1. LiNbO3-type TiMgO3, W(Mg) defect, substitution level 1/8: DD-RSH-CAM calculated widest gap near the Fermi level 3.031 eV, calculated gap between filled and empty levels 2.974 eV, net spin moment of the cell 2 μB; vs lab value: undoped TiMgO3 (R-3): band gap = 3.7 eV (298 K)
2. Cs2Ni3S4 [Fmmm]: HSE06 calculated widest gap near the Fermi level 2.415 eV, calculated gap between filled and empty levels 2.415 eV
3. ordered Ga0.25Al0.75P0.5As0.5 [Amm2]: B1WC calculated widest gap near the Fermi level 1.929 eV, calculated gap between filled and empty levels 1.929 eV
4. Ge8S3Se4Te [Cm], Li substituting for Ge (site 5 of 8), 1 in 24: rev-vdW-DF2 calculated widest gap near the Fermi level 0.261 eV, calculated gap between filled and empty levels 0.000 eV